Task: estimate the r2SCAN meta-GGA result for tetragonal CoPdPt2(212) surface (#123).
Answer: surface energy σ 1.90 J/m²

Task: estimate the r2SCAN meta-GGA result for cubic Ge2In2O7 (#227).
Answer: electronic contribution to the dielectric constant from r2SCAN 4.29

Task: estimate the r²SCAN+rVV10 result for monoclinic CuLiLu2Se4(001) surface (#6).
Answer: surface energy σ 0.38 J/m²

Q: What does r2SCAN meta-GGA give for Sr9Mg4Sb9 (Pbam)?
A: The mean E_vac for a set of vacancies is 1.49 eV.

Task: estimate the HSEsol result for triclinic Be7Cu15Ge8RbTe32Zn (#1).
Answer: cell volume per atom 25.8 A^3/atom

Q: What does r2SCAN meta-GGA give for Ga2V4O9 (P-3c1)?
A: The formation energy from the elements is -2.45 eV atom⁻¹.

Task: estimate the r²SCAN+U result for triclinic Co2Ni7O10 (#2).
Answer: mass density 6.50 g/cm^3 and signed distance to the hull of all other phases (positive above) 66 meV per atom

Q: What does r2SCAN meta-GGA give for monoclinic AuI12K5Pb3 (#6)?
A: The mass density is 4.16 g/cm^3, the signed distance to the hull of all other phases (positive above) is 33 meV per atom and the cohesive energy is 2.61 eV atom⁻¹.